compound  symmetry  theory  result
Na4Mn3PaSe8  R-3m, #166  r2SCAN  number of 3d electrons per manganese atom in filled states 5.3; centre of gravity of the occupied Mn 3d states with respect to the Fermi energy -3.18 eV; number of 6d electrons per protactinium atom in filled states 2.8; number of 5f electrons per protactinium atom in filled states 1.7; centre of gravity of the occupied Pa 5f states with respect to the Fermi energy -1.73 eV; number of 4p electrons per selenium atom in filled states 4.9
Sc2RhZn16  R3m, #160  r2SCAN  number of 3d electrons per scandium atom in filled states 2.3; centre of gravity of the occupied Sc 3d states with respect to the Fermi energy -1.62 eV; number of 4d electrons per rhodium atom in filled states 8.8; centre of gravity of the occupied Rh 4d states with respect to the Fermi energy -2.30 eV; number of 3d electrons per zinc atom in filled states 10; centre of gravity of the occupied Zn 3d states with respect to the Fermi energy -7.80 eV
Na2Ag3OsO6  C2/m, #12  r2SCAN  number of 4d electrons per silver atom in filled states 9.7; occupied Ag 4d band center relative to the valence band maximum -3.61 eV; number of 5d electrons per osmium atom in filled states 4.8; occupied Os 5d band center relative to the valence band maximum -6.09 eV; number of 2p electrons per oxygen atom in filled states 4.9; occupied O 2p band center relative to the valence band maximum -3.64 eV
In7Ga5  Pmm2, #25  r2SCAN  number of 5s electrons per indium atom in filled states 1.2; centre of gravity of the occupied In 5s states with respect to the Fermi energy -4.55 eV; number of 5p electrons per indium atom in filled states 1.7; centre of gravity of the occupied In 5p states with respect to the Fermi energy -3.95 eV; number of 4s electrons per gallium atom in filled states 1.3; centre of gravity of the occupied Ga 4s states with respect to the Fermi energy -5.09 eV
Ca2Y3Te6  C2/m, #12  r2SCAN+rVV10  number of 4d electrons per yttrium atom in filled states 2.0; number of 5s electrons per tellurium atom in filled states 1.7; centre of gravity of the occupied Te 5s states with respect to the Fermi energy -12.12 eV; number of 5p electrons per tellurium atom in filled states 4.8; centre of gravity of the occupied Te 5p states with respect to the Fermi energy -3.71 eV
Pd12GaSb3  P4/mmm, #123  r2SCAN  number of 4d electrons per palladium atom in filled states 9.4; centre of gravity of the occupied Pd 4d states with respect to the Fermi energy -3.13 eV; number of 4s electrons per gallium atom in filled states 1.3; centre of gravity of the occupied Ga 4s states with respect to the Fermi energy -6.66 eV; number of 4p electrons per gallium atom in filled states 1.9; centre of gravity of the occupied Ga 4p states with respect to the Fermi energy -4.13 eV
CeBePuN3  P21/m, #11  r2SCAN  number of 5f electrons per plutonium atom in filled states 5.0; centre of gravity of the occupied Pu 5f states with respect to the Fermi energy -1.51 eV; number of 2p electrons per nitrogen atom in filled states 3.9; centre of gravity of the occupied N 2p states with respect to the Fermi energy -3.38 eV
BaAgSn2S6  C2/c, #15  r2SCAN+rVV10  number of 4d electrons per silver atom in filled states 9.6; centre of gravity of the occupied Ag 4d states with respect to the Fermi energy -4.04 eV; number of 5p electrons per barium atom in filled states 6.0; centre of gravity of the occupied Ba 5p states with respect to the Fermi energy -12.65 eV; number of 5s electrons per tin atom in filled states 1.2; centre of gravity of the occupied Sn 5s states with respect to the Fermi energy -8.58 eV
La2Au4InGe3  P-4m2  r2SCAN  number of 5d electrons per lanthanum atom in filled states 2.1; centre of gravity of the occupied La 5d states with respect to the Fermi energy -2.65 eV; number of 4f electrons per lanthanum atom in filled states 0.2; centre of gravity of the occupied La 4f states with respect to the Fermi energy -1.94 eV; number of 5d electrons per gold atom in filled states 9.5; centre of gravity of the occupied Au 5d states with respect to the Fermi energy -5.25 eV
C10H13NO3  P-1  r2SCAN+rVV10  number of 2p electrons per carbon atom in filled states 2.6; occupied C 2p band center relative to the valence band maximum -4.93 eV; number of 1s electrons per hydrogen atom in filled states 0.6; occupied H 1s band center relative to the valence band maximum -5.07 eV; number of 2p electrons per oxygen atom in filled states 4.5; occupied O 2p band center relative to the valence band maximum -3.91 eV
ScGa3  R-3m  r2SCAN  number of 3d electrons per scandium atom in filled states 2.1; centre of gravity of the occupied Sc 3d states with respect to the Fermi energy -2.24 eV; number of 4s electrons per gallium atom in filled states 1.1; centre of gravity of the occupied Ga 4s states with respect to the Fermi energy -6.42 eV; number of 4p electrons per gallium atom in filled states 2.1; centre of gravity of the occupied Ga 4p states with respect to the Fermi energy -3.92 eV
SrZrBi2  R-3m, #166  r2SCAN+rVV10  number of 4d electrons per zirconium atom in filled states 2.8; centre of gravity of the occupied Zr 4d states with respect to the Fermi energy -2.28 eV; number of 6s electrons per bismuth atom in filled states 1.7; centre of gravity of the occupied Bi 6s states with respect to the Fermi energy -10.82 eV; number of 6p electrons per bismuth atom in filled states 4.1; centre of gravity of the occupied Bi 6p states with respect to the Fermi energy -2.30 eV
Ca2ZnAl6  C2/m, #12  r2SCAN  number of 3d electrons per zinc atom in filled states 9.9; centre of gravity of the occupied Zn 3d states with respect to the Fermi energy -7.76 eV; number of 3p electrons per aluminum atom in filled states 2.5; centre of gravity of the occupied Al 3p states with respect to the Fermi energy -3.28 eV
Cu8Se3S3  R-3m  r2SCAN  number of 3d electrons per copper atom in filled states 9.7; centre of gravity of the occupied Cu 3d states with respect to the Fermi energy -2.31 eV; number of 4p electrons per selenium atom in filled states 4.8; centre of gravity of the occupied Se 4p states with respect to the Fermi energy -3.89 eV; number of 3p electrons per sulfur atom in filled states 5.0; centre of gravity of the occupied S 3p states with respect to the Fermi energy -3.96 eV
FeCo3Ga2  P4/mmm, #123  r2SCAN  number of 3d electrons per iron atom in filled states 6.6; centre of gravity of the occupied Fe 3d states with respect to the Fermi energy -3.45 eV; number of 3d electrons per cobalt atom in filled states 7.9; centre of gravity of the occupied Co 3d states with respect to the Fermi energy -2.18 eV; number of 4s electrons per gallium atom in filled states 1.1; centre of gravity of the occupied Ga 4s states with respect to the Fermi energy -7.77 eV
Ca2TiO4  P21/c, #14  r2SCAN  number of 3d electrons per titanium atom in filled states 2.1; occupied Ti 3d band center relative to the valence band maximum -2.28 eV; number of 2p electrons per oxygen atom in filled states 5.1; occupied O 2p band center relative to the valence band maximum -1.60 eV
Pt(PO4)(OH)  P-1  r2SCAN  number of 2p electrons per oxygen atom in filled states 4.9; occupied O 2p band center relative to the valence band maximum -4.05 eV
Fe7Sn8  P2/m  r2SCAN  number of 3d electrons per iron atom in filled states 6.8; centre of gravity of the occupied Fe 3d states with respect to the Fermi energy -2.75 eV; number of 5s electrons per tin atom in filled states 1.5; centre of gravity of the occupied Sn 5s states with respect to the Fermi energy -7.70 eV; number of 5p electrons per tin atom in filled states 2.8; centre of gravity of the occupied Sn 5p states with respect to the Fermi energy -3.57 eV
cubic zirconium dioxide  -  r2SCAN  number of 4d electrons per zirconium atom in filled states 1.7; occupied Zr 4d band center relative to the valence band maximum -3.70 eV; number of 2p electrons per oxygen atom in filled states 4.9; occupied O 2p band center relative to the valence band maximum -2.60 eV
Eu2H3Br  P-3m1, #164  r2SCAN  number of 5d electrons per europium atom in filled states 1.3; occupied Eu 5d band center relative to the valence band maximum -5.12 eV; number of 4f electrons per europium atom in filled states 6.9; occupied Eu 4f band center relative to the valence band maximum -0.88 eV; number of 1s electrons per hydrogen atom in filled states 1.1; occupied H 1s band center relative to the valence band maximum -4.94 eV
LaNiCuSn2  P4/nmm, #129  r2SCAN  number of 3d electrons per copper atom in filled states 9.7; centre of gravity of the occupied Cu 3d states with respect to the Fermi energy -3.44 eV; number of 5s electrons per tin atom in filled states 1.4; centre of gravity of the occupied Sn 5s states with respect to the Fermi energy -7.67 eV; number of 5p electrons per tin atom in filled states 3.0; centre of gravity of the occupied Sn 5p states with respect to the Fermi energy -2.92 eV
LaCr(AsO4)2  P-3m1, #164  r2SCAN+U  number of 4s electrons per arsenic atom in filled states 0.5; occupied As 4s band center relative to the valence band maximum -8.90 eV; number of 4p electrons per arsenic atom in filled states 1.1; occupied As 4p band center relative to the valence band maximum -5.12 eV; number of 2p electrons per oxygen atom in filled states 4.9; occupied O 2p band center relative to the valence band maximum -2.82 eV
GdFe5P3  Pnma  r2SCAN  number of 5d electrons per gadolinium atom in filled states 2.6; number of 4f electrons per gadolinium atom in filled states 7.1; centre of gravity of the occupied Gd 4f states with respect to the Fermi energy -4.99 eV; number of 3d electrons per iron atom in filled states 6.8; centre of gravity of the occupied Fe 3d states with respect to the Fermi energy -3.03 eV; number of 3p electrons per phosphorus atom in filled states 3.9
Rh2CoAl  P4/mmm, #123  r2SCAN  number of 4d electrons per rhodium atom in filled states 8.5; centre of gravity of the occupied Rh 4d states with respect to the Fermi energy -3.03 eV; number of 3d electrons per cobalt atom in filled states 7.5; centre of gravity of the occupied Co 3d states with respect to the Fermi energy -3.02 eV; number of 3p electrons per aluminum atom in filled states 2.1; centre of gravity of the occupied Al 3p states with respect to the Fermi energy -4.36 eV
AgInAs2O7  C2/c, #15  r2SCAN  number of 4d electrons per silver atom in filled states 9.9; occupied Ag 4d band center relative to the valence band maximum -1.04 eV; number of 5s electrons per indium atom in filled states 0.5; occupied In 5s band center relative to the valence band maximum -6.87 eV; number of 5p electrons per indium atom in filled states 0.7; occupied In 5p band center relative to the valence band maximum -5.17 eV
C9H7IN2O  P-1  r2SCAN+rVV10  number of 2p electrons per carbon atom in filled states 2.7; occupied C 2p band center relative to the valence band maximum -5.08 eV; number of 1s electrons per hydrogen atom in filled states 0.6; occupied H 1s band center relative to the valence band maximum -5.73 eV; number of 2p electrons per oxygen atom in filled states 4.6; occupied O 2p band center relative to the valence band maximum -3.14 eV
CsKSeO3  P-3m1, #164  r2SCAN  number of 2p electrons per oxygen atom in filled states 5.0; occupied O 2p band center relative to the valence band maximum -1.98 eV
Fe2NbSn  Fm-3m  r2SCAN  number of 5p electrons per tin atom in filled states 3.1; centre of gravity of the occupied Sn 5p states with respect to the Fermi energy -4.27 eV
HfPd2Cu  P4/mmm, #123  r2SCAN  number of 5d electrons per hafnium atom in filled states 2.9; centre of gravity of the occupied Hf 5d states with respect to the Fermi energy -3.36 eV; number of 4d electrons per palladium atom in filled states 9.2; centre of gravity of the occupied Pd 4d states with respect to the Fermi energy -3.88 eV; number of 3d electrons per copper atom in filled states 9.8; centre of gravity of the occupied Cu 3d states with respect to the Fermi energy -2.80 eV
HfMoC2  R3m  r2SCAN  number of 5d electrons per hafnium atom in filled states 2.8; number of 4d electrons per molybdenum atom in filled states 4.9; centre of gravity of the occupied Mo 4d states with respect to the Fermi energy -4.11 eV; number of 2p electrons per carbon atom in filled states 3.3; centre of gravity of the occupied C 2p states with respect to the Fermi energy -4.28 eV
Ba8RhZn2  C2/m  r2SCAN+rVV10  number of 5p electrons per barium atom in filled states 6.0; centre of gravity of the occupied Ba 5p states with respect to the Fermi energy -14.43 eV; number of 4d electrons per rhodium atom in filled states 9.1; centre of gravity of the occupied Rh 4d states with respect to the Fermi energy -2.11 eV; number of 3d electrons per zinc atom in filled states 10; centre of gravity of the occupied Zn 3d states with respect to the Fermi energy -7.36 eV
La2CoGa10  I4/mmm, #139  r2SCAN  number of 5d electrons per lanthanum atom in filled states 2.1; centre of gravity of the occupied La 5d states with respect to the Fermi energy -2.68 eV; number of 4f electrons per lanthanum atom in filled states 0.2; centre of gravity of the occupied La 4f states with respect to the Fermi energy -1.38 eV; number of 3d electrons per cobalt atom in filled states 8.0; centre of gravity of the occupied Co 3d states with respect to the Fermi energy -1.23 eV